Calculated properties

1. monoclinic HfO2 (P21/c), defect pair of a F interstitial defect and Zr incorporated on the Hf sublattice (F_i–Zr_Hf): HSE06 hybrid DFT (remark: Zr_Hf–F_i(+1) can rearrange into a lower defect; Zr_Hf–F_i can rearrange into a lower defect; shallow levels aren't counted) highest thermodynamically stable charge state 1 e
2. wurtzite GaN, defect pair of S incorporated on the N sublattice and O incorporated on the N sublattice (S_N–O_N): HSE06 hybrid DFT (remark: shallow levels aren't counted) highest thermodynamically stable charge state 2 e, lowest charge at which the defect is stable 0 e
3. beta-Ga2O3 (C2/m), defect pair of Si incorporated on the Ga sublattice and S incorporated on the O sublattice (Si_Ga–S_O): HSE06 hybrid DFT (remark: S_O–Si_Ga(+7) may not be converged; the host may rearrange around S_O–Si_Ga(+7); shallow levels aren't counted) highest thermodynamically stable charge state 7 e
4. w-AlN, defect pair of Si incorporated on the Al sublattice and C incorporated on the N sublattice (Si_Al–C_N): HSE06 hybrid DFT (remark: shallow levels aren't counted) highest thermodynamically stable charge state 2 e, lowest charge at which the defect is stable 0 e